First-principles data

CaPbZr2O6 (space group P4/mmm, No. 123)
functional: DFT-PBEsol
heat of formation: -2.88 eV/atom

NbSiC2 (space group P3m1), P3m1 order with 12% unlike pairs
functional: DFT-PBE
remark: doubtful: it includes the strain energy of another functional's geometry
heat of formation: -0.04 eV/atom

TiReS4 (space group P-6m2, No. 187)
functional: PBE+D3(BJ)
heat of formation: -0.85 eV/atom

ordered In0.6Ga0.4Sb0.4As0.6 (space group R3m, No. 160)
functional: DFT-PBE
heat of formation: -0.18 eV/atom

defect chalcopyrite cadmium selenogallate
functional: r²SCAN+rVV10
remark: doubtful: it includes the strain energy of another functional's geometry
heat of formation: -0.72 eV/atom

ordered In0.2Ga0.2Al0.6As (space group Imm2, No. 44)
functional: DFT-PBEsol
heat of formation: -0.35 eV/atom

InGa2Sb3 (space group Imm2)
functional: PBE+D3
remark: doubtful: it includes the strain energy of another functional's geometry
heat of formation: -0.14 eV/atom

HfVN2 (space group P-6m2, No. 187)
functional: DFT-PBE
remark: doubtful: it includes the strain energy of another functional's geometry
heat of formation: -1.21 eV/atom

Na2CoS2O6 (space group C2/m, No. 12)
functional: PBE+U
heat of formation: -1.81 eV/atom

RhCo (space group P-6m2, No. 187)
functional: MS2
remark: doubtful: it includes the strain energy of another functional's geometry
heat of formation: 0.07 eV/atom

AlC2N (space group Pmm2, No. 25)
functional: SCAN
remark: doubtful: it includes the strain energy of another functional's geometry
heat of formation: 0.35 eV/atom

GaAlNSb (space group Pmm2)
functional: PET-OMAD-S (machine-learned potential)
heat of formation: -0.18 eV/atom

Zn3SiS (space group P3m1, No. 156)
functional: revPBE
heat of formation: -0.02 eV/atom

ordered In0.2Ga0.8 (space group P4/nbm, No. 125)
functional: AM05
heat of formation: 0.06 eV/atom

MgNb2O5 (space group Cmcm, No. 63)
functional: DFT-PBEsol
heat of formation: -2.61 eV/atom

Lu2InN3 (space group Immm, No. 71)
functional: AM05
remark: doubtful: it includes the strain energy of another functional's geometry
heat of formation: -1.20 eV/atom

Pb4S3Te (space group Cc), P1 order with 42% unlike pairs
functional: DFT-PBE
heat of formation: -0.49 eV/atom

HfTa2N3 (space group P2/m, No. 10)
functional: DFT-PBE
heat of formation: -1.16 eV/atom

tetragonal potassium chlorostannate
functional: DFT-PBE
heat of formation: -1.51 eV/atom
experimental value: K2SnCl6 (Fm-3m): formation enthalpy = -1518 kJ/mol (single crystal, 298 K)

ordered Rb0.5Na0.5PbI3 (space group P4/mmm, No. 123)
functional: r²SCAN+rVV10
remark: doubtful: it includes the strain energy of another functional's geometry
heat of formation: -1.13 eV/atom

HfZr2CN2 (space group P3m1, No. 156)
functional: PET-OMat-S (machine-learned potential)
heat of formation: -1.57 eV/atom

SrGaAl2As (space group P3m1, No. 156)
functional: LAK
remark: doubtful: it includes the strain energy of another functional's geometry
heat of formation: -0.41 eV/atom

Bi3SbTe6 (space group R3m, No. 160)
functional: r²SCAN+D3(BJ)
heat of formation: -0.23 eV/atom

HfZrV2Si4 (space group Pm)
functional: DFT-r2SCAN
remark: doubtful: it includes the strain energy of another functional's geometry
heat of formation: -0.62 eV/atom

ordered Sn0.5Ge0.5Te (space group C2, No. 5)
functional: SCAN
remark: doubtful: it includes the strain energy of another functional's geometry
heat of formation: -0.10 eV/atom

ordered WS0.5Se1.5 (space group P-6m2, No. 187)
functional: PET-OMat-S (machine-learned potential)
remark: doubtful: it includes the strain energy of another functional's geometry
heat of formation: -0.60 eV/atom

AuCu2Sn (space group Amm2, No. 38)
functional: DFT-PBEsol
remark: doubtful: it includes the strain energy of another functional's geometry
heat of formation: -0.01 eV/atom

WSTe (space group P3m1, No. 156)
functional: DFT-PBE
remark: doubtful: it includes the strain energy of another functional's geometry
heat of formation: -0.33 eV/atom

ordered In0.5Ga0.5Se0.5Te0.5 (space group P4/mmm, No. 123)
functional: PET-OMAD-S (machine-learned potential)
heat of formation: -0.28 eV/atom

FeSi-type RuGe
functional: DFT-r2SCAN
heat of formation: -0.29 eV/atom

BaLuO2I (space group Cmcm)
functional: DFT-PBEsol
heat of formation: -2.82 eV/atom

W4FeNiB4 (space group C2/m, No. 12)
functional: WC
remark: doubtful: it includes the strain energy of another functional's geometry
heat of formation: -0.48 eV/atom